Calculated properties

| formula | symmetry | system | functional | total energy per atom referenced to zero strain [meV atom⁻¹] | uniaxial stress σ (positive in tension) [GPa] |
|---|---|---|---|---|---|
| MgScNO | P4/mmm | +1.2% uniaxial strain along [001] | SCAN | 1.369 | 3.796 |